Simulation summary

| Formula | Space group | System | Method | Remark | Result |
|---|---|---|---|---|---|
| HfZrO4 | P-1 | P on Hf's site, an ordered alloy, with the pure elements as reservoirs | r2SCAN with HSE06 band edges | not checked against measurements | defect formation energy at mid-gap 6.63 eV; most stable charge state with the Fermi level at midgap 1 e |
| 2H-tungsten(IV) selenide | - | Na on the W site, Δμi = 0 for all elements, relative to the elemental phases | HSE06 | a hybrid suits this metal reservoir poorly; not checked against measurements | defect formation energy at mid-gap 4.19 eV; most stable charge state with the Fermi level at midgap -1 e; charge-state 0 formation energy (EF at the VB maximum) 4.47 eV; charge-state -1 formation energy (EF at the VB maximum) 4.95 eV; charge-state -2 formation energy (EF at the VB maximum) 5.87 eV |
| rhombohedral Sb2Te3 | R-3m | interstitial Zn, with the pure elements as reservoirs | r2SCAN+rVV10 with HSE06 band edges | an unsure finite-size correction; a lower state may be missing; not checked against measurements | defect formation energy at mid-gap 0.49 eV; most stable charge state with the Fermi level at midgap 2 e |
| 2H-WS2 | P63/mmc | Ru on W's site, with the pure elements as reservoirs | r2SCAN+rVV10 with HSE06 band edges | not checked against measurements | defect formation energy at mid-gap 2.92 eV; most stable charge state with the Fermi level at midgap 0.00 e |
| YAG (yttrium aluminium garnet) | - | Ga on the Y site, Δμi = 0 for all elements, relative to the elemental phases | r2SCAN with HSE06 band edges | not checked against measurements | defect formation energy at mid-gap 6.52 eV; most stable charge state with the Fermi level at midgap 0.00 e |
| hafnium(IV) oxide | #29 | As on the Hf site, Δμi = 0 for all elements, relative to the elemental phases | rev-vdW-DF2 with HSE06 band edges | not checked against measurements | defect formation energy at mid-gap 7.57 eV; most stable charge state with the Fermi level at midgap -1 e |
| 3C-gallium monophosphide | - | interstitial Fe, Δμi = 0 for all elements, relative to the elemental phases | HSE06 | a lower state may be missing; a hybrid suits this metal reservoir poorly; not checked against measurements | defect formation energy at mid-gap 2.06 eV; most stable charge state with the Fermi level at midgap 1 e; charge-state +2 formation energy (EF at the VB maximum) 0.51 eV; charge-state +1 formation energy (EF at the VB maximum) 0.93 eV; charge-state 0 formation energy (EF at the VB maximum) 2.69 eV |
| anatase TiO2 | I41/amd | interstitial Zn, with the pure elements as reservoirs | HSE06 | a lower state may be missing; not checked against measurements | defect formation energy at mid-gap -2.29 eV; most stable charge state with the Fermi level at midgap 2 e; charge-state +2 formation energy (EF at the VB maximum) -5.97 eV |